Calculated properties

1. S6 Te2 Zr1 [C2/m, No. 12], -1% biaxial strain in the (001) plane: HSE06+D3(BJ) calculated minimum direct energy gap 1.290 eV, ΔE vs. the undeformed cell 1.210 meV per atom, direction-averaged in-plane stress σ_ip (positive for tension) -0.890 GPa
2. Cd1 P1 Sb3 Si2 Zn1 [P1, No. 1]: HSE calculated band gap E_g 1.15 eV
3. ZrMoN2 [P-6]: PET-OMAD-S (machine-learned potential) (remark: without LO-TO splitting) highest phonon wavenumber at q = 0 (without LO–TO splitting) 687 cm^-1
4. Rh-Pt-Al compound Rh4PtAl5 [P4/mmm, No. 123]: r²SCAN volume 13.5 A^3/atom
5. lead magnesium sulfide Pb3Mg2S5 [R-3m, No. 166]: rMS-RPBEl (remark: doubtful: it includes the strain energy of another functional's geometry) formation enthalpy -0.76 eV per atom
6. ordered Hf0.5Zr1.5Zn [P4mm, No. 99]: LDA volume 18.7 A^3/atom
7. molybdenum ruthenium iridium oxide MoRuIrO6 [P3m1, No. 156], -0.5% biaxial strain in the (0001) plane: PET-OMat-S (machine-learned potential) volume 9.9 A^3/atom
8. CoFe2Cu2 [P2/m]: PET-OMat-S (machine-learned potential) volume 11.6 A^3/atom
9. lithium magnesium zinc hydride Li2MgZnH6 [R3, No. 146]: RPA@r²SCAN (remark: doubtful: the cell and its end members may not have kept one structure) excess enthalpy over a mechanical mixture of R3c LiMgH3 and R3c LiZnH3 28.26 meV per atom
10. TiAg2 [P6/mmm]: EAM (force field) volume 17.8 A^3/atom
11. La-Ni-Al compound LaNiAl [P4/nmm, No. 129]: HSE D(E) averaged from about 0.2 eV below to about 0.2 eV above E_F 0.454 states/eV per atom
12. F3 I1 Mn2 [Cm, No. 8]: LDA (remark: not the ground state) calculated band gap E_g 1.68 eV
13. MoPt2Co [P4/mmm]: HSE calculated band gap E_g 0.00 eV
14. Ag-Sn compound AgSn [I41/amd, No. 141]: GGA-PBEsol volumetric mass density 8.985 g/cm^3, avg. NN distance r_NN 3.041 Å, a-axis lattice constant 4.300 Å, length of lattice vector c 9.059 Å, average nearest-neighbor distance at the 12-coordinate Sn site 3.095 Å
15. palladium telluride Pd3Te2 [R32, No. 155]: GGA-PBEsol ρ(300 K) 15.9 μΩ-cm
16. ordered AlSe0.5S0.5 [P2/m, No. 10]: HSE volume 25.1 A^3/atom
17. As2 Ga1 In4 Sb3 [R3m, No. 160]: N12 D(E) averaged from about 0.2 eV below to about 0.2 eV above E_F 0.040 states/eV per atom
18. Ba2Co2OSe2F2 [I4/mmm]: GGA-PBEsol lowest q = 0 optical phonon frequency ν_opt (minus sign if imaginary) 36.82 cm^-1
19. Al3 Hf2 Ir3 Mg3 Ti1 [Imm2, No. 44], +0.75% biaxial strain in the (001) plane: r²SCAN lowest q = 0 optical phonon frequency ν_opt (minus sign if imaginary) 80.87 cm^-1, orientationally averaged electronic relative permittivity ε_r,∞ 17.38, polarization-averaged long-wavelength refractive index 4.168
20. scandium niobium sulfide ScNbS4 [P2/c, No. 13]: SevenNet-l3i5 (machine-learned potential) volume 21.5 A^3/atom
21. Mg-Lu-Al compound MgLu2Al7 [P-4m2, No. 115]: LDA calculated band gap E_g 0.00 eV
22. scandium rhodium boride ScRh3B2 [P6/mmm, No. 191]: MS-PBEl D(E) averaged from about 0.2 eV below to about 0.2 eV above E_F 0.405 states/eV per atom
23. Ag2 Ge1 Hg1 Te4 [I-42m, No. 121]: PET-OMAD-S (machine-learned potential) stiffness matrix element C44 19.88 GPa, VRH Poisson's ratio 0.360, aggregate compressional wave velocity V_P 3.081 km/s, transverse elastic wave velocity in the polycrystal 1.442 km/s, Debye temperature Θ_D from the average sound velocity 153.1 K
24. As2 B1 In2 Sb1 [Imm2, No. 44]: r²SCAN-L calculated minimum direct energy gap 0.175 eV